With r²SCAN, we obtain for the (110) surface plane of Al2MoW [P4mm] (4.6 Å thin film) a mean distance to the nearest neighbour of 2.568 Å, a distance between the film's outermost nuclei of 2.561 Å and a shortest distance between two atoms of 2.441 Å. Calculations on the (110) surface of MnCo2Ga3 [P4/mmm] (3.9 Å film) with GGA-PBEsol yield a mean distance to the nearest neighbour of 2.475 Å, a distance between the film's outermost nuclei of 2.461 Å and a shortest distance between two atoms of 2.425 Å. With r²SCAN, we obtain for the (001) surface of VW [P4/nmm] (12.2 Å film) a mean distance to the nearest neighbour of 2.596 Å, a distance between the film's outermost nuclei of 10.25 Å and a shortest distance between two atoms of 2.535 Å. Calculations on the (010) surface plane of C2MoU [Pnma] (7.9 Å thin film) with r²SCAN yield a mean distance to the nearest neighbour of 2.120 Å, a distance between the film's outermost nuclei of 6.260 Å and a shortest distance between two atoms of 1.987 Å. Calculations on the (001) surface plane of RhSSb [P213] (12.0 Å thin film) with HSE yield a mean distance to the nearest neighbour of 2.403 Å, a distance between the film's outermost nuclei of 10.51 Å and a shortest distance between two atoms of 2.252 Å. With r²SCAN, we obtain for the (11-20) surface plane of 2H-gallium(III) phosphide (5.7 Å thin film) a mean distance to the nearest neighbour of 2.324 Å, a distance between the film's outermost nuclei of 4.192 Å and a shortest distance between two atoms of 2.295 Å. With GGA-PBEsol, we obtain for a (110) surface slab of CuTa2W (approximately 9 Å thick, with Rh on the outermost Cu sites) a mean distance to the nearest neighbour of 2.641 Å, a height between the outermost atoms of 6.794 Å and a distance from a replaced site to the nearest atom of the rest of the film of 2.586 Å. With r²SCAN, we obtain for the (100) surface plane of BaFe2Se4 [I4/m] (7.7 Å thin film) a mean distance to the nearest neighbour of 2.468 Å, a distance between the film's outermost nuclei of 7.456 Å and a shortest distance between two atoms of 2.308 Å. Calculations on the (010) surface plane of Ta5W [Cmmm] (13.8 Å thin film) with r²SCAN yield a mean distance to the nearest neighbour of 2.780 Å, a distance between the film's outermost nuclei of 11.51 Å and a shortest distance between two atoms of 2.736 Å. Calculations on the (110) surface plane of CoHfRuSc [F-43m] (4.4 Å thin film) with r²SCAN yield a mean distance to the nearest neighbour of 2.546 Å, a distance between the film's outermost nuclei of 2.509 Å and a shortest distance between two atoms of 2.513 Å. Calculations on the (11-20) surface plane of KLiS [P63/mmc] (10.4 Å thin film) with HSE yield a mean distance to the nearest neighbour of 2.564 Å, a distance between the film's outermost nuclei of 8.657 Å and a shortest distance between two atoms of 2.205 Å. Calculations on the (100) surface of In2AlAs2Sb [I-4m2] (4.3 Å film) with HSE yield a mean distance to the nearest neighbour of 2.541 Å, a distance between the film's outermost nuclei of 3.914 Å and a shortest distance between two atoms of 2.388 Å.